Simulation summary

Formula & Space group & System & Theory & Surface energy [J/m2] \\
\hline
Ca4Ni4Ge3 (100) surface & No. 63 & Ca4Ni4Ge3 termination above Ca4Ni4Ge3 & r2SCAN & 1.17 \\